Simulation summary

| crystal | symmetry | functional | orientationally averaged effective hole mass (harmonic average) [m_0] |
|---|---|---|---|
| AlGa<sub>2</sub>As<sub>3</sub> | No. 119 | RPBE | 0.095 |